First-principles data

HISS gives interstitial C near the interface of SiO2 on 4H-SiC(1-100) (5.1 Å into the amorphous SiO2 from interface 2, bonded to 1 O + 1 Si at charge +2, bonded to 1 O + 2 Si at charge -2) (remark: one site in one model; includes a wider rearrangement of the stack; the defect moves or rebonds away from this site; not converged with the cell's size; the same calculation in HSE06 missed its lab check) an effective correlation energy U (charge +1) of 0.42 eV.
hybrid DFT (HSE06) predicts that a regular As-As bond near the Al₂O₃/As-terminated GaAs(001) interface (1.0 Å into the GaAs from interface 1, the upper As-terminated (001) face of GaAs against Al2O3, at a site bonded to 1 As + 2 Ga) (remark: one site in one model) has a net spin moment (charge state -1) of 1 μB, a shortest distance across the site, As-As (charge state -1) of 3.20 Å and a largest Hirshfeld spin of one atom, on As (charge state -1) of 0.52 μB.